Computed values

Crystal; Space group; Theory; Calculated band-gap energy [eV]
CdMgSSe; P3m1; r²SCAN; 1.79